Simulation summary

When Cd<sub>3</sub>ZnS<sub>2</sub>Te<sub>2</sub> in #160 is calculated with HSE, the volume is 28.6 Å³/atom.